Calculated properties

formula, space group, system, method, longest distance from Hg to its first shell of neighbours [Å], strain normal to the (001) plane [%]
HgSnSe, Cmme, -2% biaxial strain in the (001) plane, r2SCAN+rVV10, 3.554, 0.627